Simulation summary

[PBEsol] tetragonal SrMgS2 (strontium magnesium sulfide) (P4/mmm, tetragonal): formation energy = -1.67 eV per atom
[SevenNet-l3i5 (machine-learned potential)] tetragonal CdSrSbF (P4/nmm, tetragonal): formation energy = -1.79 eV per atom
[PBEsol] NiAs-type CrSb (P63/mmc): magnetic moment = 1.30 μB per atom
[PW91] Ru5Cu2Al3 (P2/m), at 10 GPa: density of states within about 0.2 eV of the Fermi level = 1.029 states/eV per atom
[PBE] NaCl-type hafnium carbide: bulk modulus = 241 GPa; vs measured: bulk modulus = 241 GPa (298 K)
[MACE-MPA-0+D3(BJ) (machine-learned potential)] Sn2SSe3 (P3m1): bulk modulus = 31 GPa
[PBEsol] Sn3Ge5 (Cm): volume = 27.0 Å³ per atom
[HSE06@PBE] orthorhombic Cd2MgSTe2 (Imm2, orthorhombic), +3% biaxial strain in (100), no Poisson relaxation: calculated smallest direct gap = 1.287 eV
[PBE] hexagonal K5AgS3 (potassium silver sulfide) (P-62m, hexagonal), (0001) biaxial strain, ε = +1.5% (remark: doubtful): hole mass (harmonic mean over directions) = 4.750 m_e
[RPBE] rhombohedral Li2TaNbO6 (lithium tantalum niobium oxide) (R3, rhombohedral) (remark: doubtful): electron effective mass = 1.56 electron masses
[PBE] cubic vanadium carbide (Fm-3m, cubic), in the unit cell of NbC: density of states within about 0.2 eV of the Fermi level = 0.808 states/eV per atom, mean Fermi velocity = 3.533 10⁵ m/s, largest spin moment on one atom = 0.000 μB
[PBE] trigonal AuCuGe2 (gold copper germanide) (P-3m1, trigonal), (10-10) biaxial strain, ε = +2%: volume = 18.2 Å³ per atom